r2SCAN ΔSCF on r2SCAN+rVV10 geometries predicts that an F atom (in F4W; bonded to W; one of 4 alike) of reacted WF6 (split into F4W (on N) and 2 × F (on Si)) on bare (10-10) β-Si₃N₄ (coverage 0.76 × 10¹⁴ cm⁻²) (remark: its lab check passed, but had no case like this; other products may be lower; less sure, as electrons probably drifted into a level that the hole pulls down) has a F 1s binding energy (referenced to the vacuum level of the adsorbate-free surface, calibrated to one measured line) of 690.66 eV.
PBEsol ΔSCF on r2SCAN+rVV10 geometries predicts that an F atom (bonded to Ti of the surface; F-surface Ti 1.75 Å) of reacted XeF2 (split into Xe (with no bond to the surface) and 2 × F (on Ti)) on clean anatase TiO₂(101) surface (coverage 0.86 × 10¹⁴ cm⁻²) (remark: its lab check passed, but had no case like this; other products may be lower) has a F 1s binding energy (referenced to the vacuum level of the adsorbate-free surface, calibrated to one measured line) of 689.71 eV.
r2SCAN ΔSCF on r2SCAN+rVV10 geometries predicts that an F atom (bonded to Ta of the surface) of reacted CH3F (split into CH3 (on Ta) and F (on Ta)) on bare cubic TaN(100), distorted (coverage 0.65 per nm²) (remark: its lab check passed, but had no case like this; the thin slab distorts; the surface is metastable, as it has a lower form; the slab is probably too thin, so it may be 0.4 eV off; other products may be lower) has a BE(F 1s) relative to the Fermi edge with single-line experimental calibration of 684.32 eV.
HSE06 ΔSCF on r2SCAN+rVV10 geometries gives an F atom (bonded to 2 Hf of the surface; F-surface Hf 2.04 to 2.53 Å) of the adsorbed product of the step WF5* → WF4* + F* (earlier: WF6 dissociates at its bond to F) on clean monoclinic HfO₂(-111) surface (coverage 0.76 × 10¹⁴ cm⁻²) (remark: its lab check passed, but had no case like this; the product may have lower forms) a F 1s binding energy (referenced to the vacuum level of the adsorbate-free surface, calibrated to one measured line) of 689.18 eV.
PBEsol ΔSCF on r2SCAN+rVV10 geometries gives a surface F atom (bonded to Zn, and to Ga of the adsorbate; 0.3 Å below the adsorbate-free surface's top heavy atom) beside reacted GaMe3 (split into C2H6Ga (on F and O) and CH3 (on Zn)) on fluorinated hexagonal (wurtzite) ZnO(10-10) with a surface F density of 11.9 nm⁻² (coverage 0.75 × 10¹⁴ cm⁻²) (remark: its lab check passed, but had no case like this; the surface is metastable, as it has a lower form; other products may be lower) a F 1s binding energy (referenced to the vacuum level of the adsorbate-free surface, calibrated to one measured line) of 691.17 eV.
r2SCAN ΔSCF on r2SCAN+rVV10 geometries predicts that an F atom (bonded to C, and to Ti of the surface) of intact adsorbed octafluorocyclobutane on bare TiSi₂ (001) substrate (C54 phase) (coverage 0.64 × 10¹⁴ cm⁻²) (remark: its lab check passed, but had no case like this; the thin slab distorts; the surface is metastable, as it has a lower form; at best metastable, as a reacted form is lower) has a BE(F 1s) relative to the Fermi edge with single-line experimental calibration of 688.80 eV.
HSE06 ΔSCF on r2SCAN+rVV10 geometries predicts that a surface F atom (bonded to Al, and to In of the adsorbate; 0.1 Å below the adsorbate-free surface's top heavy atom) beside intact adsorbed InMe3 on AlN(0001) surface with three F atoms per four surface Al atoms (coverage 1.00 × 10¹⁴ cm⁻²) (remark: its lab check passed, but had no case like this; the slab has an unscreened polarization field; partly dissociated, with a bond stretched by over 18%; the slab's own field lowers the top's lines by roughly 0.55 eV against the substrate's; at best metastable, as a reacted form is lower; a bond of the surface opens) has a F 1s binding energy (referenced to the vacuum level of the adsorbate-free surface, calibrated to one measured line) of 692.15 eV.
HSE06 ΔSCF on r2SCAN+rVV10 geometries predicts that an F atom (bonded to C; F-C 1.40 Å; one of 2 alike) of intact adsorbed hexafluorobutadiene on bare GaAs(110) (coverage 0.74 per nm²) (remark: its lab check passed, but had no case like this) has a F 1s binding energy (referenced to the vacuum level of the adsorbate-free surface, calibrated to one measured line) of 690.80 eV.